## (101)-oriented alpha-cristobalite SiO2 with 4.9 Q3 Si-OH surface sites per nm², band of the torsion of OH bonded to Si (mixed with the C-O stretch of O bonded to Al and C; Al-O stretch of O bonded to Al and C; the higher in wavenumber of 2 such; one mode per cell) at the reacting site after the step O-SiMe3* + AlMe2(OiPr) → O-AlMe(OiPr)* + SiMe4 (earlier: SiMe3(NMe2) binds at O-H and loses NMe2 as HNMe2), slab model with a cell area of 1.6 nm²
DFT (PBEsol) results
remark: such values missed their lab check in r2SCAN+rVV10; the product may have lower forms
vibrational frequency in the harmonic approximation: 1063 cm^-1